Calculated properties

At the LDA level, β-FeB (Pnma) (biaxial ε_∥ = -0.8%, (001) plane) shows a total magnetic moment per atom of 0.53 μB per atom. Experiment gives unstrained FeB (FeB type, Pnma) a saturation moment per atom of 0.56 μB (bulk magnetic measurements).
According to BLYP, intermetallic TiNiAl2 (I4/mmm) (+4.5% strain along [001], no Poisson relaxation) has a total magnetic moment per atom of 0.32 μB per atom.
At the r²SCAN level, olivine-type LiCoAsO4 shows a total magnetic moment per atom of 0.00 μB per atom.
According to PBE, hafnium chromium nitride (Hf4CrN5) (I4/m) (biaxial ε_∥ = -1%, (001) plane) has a total magnetic moment per atom of 0.25 μB per atom.
According to PBEsol, intermetallic LuMnHg2 (P4/mmm) has a total magnetic moment per atom of 0.00 μB per atom.
At the PBE level, RuCo5Ni (Cm) (+2.4% uniaxial strain along [010]) shows a total magnetic moment per atom of 1.25 μB per atom.
According to r²SCAN, RuFe5Pt2 (Cmmm) (+2.25% shear strain between [100] and [010]) has a total magnetic moment per atom of 2.10 μB per atom.
At the r²SCAN level, niobium manganese nitride (NbMnN) (I-4m2) (same cell size and shape as VMnN) shows a total magnetic moment per atom of 0.58 μB per atom.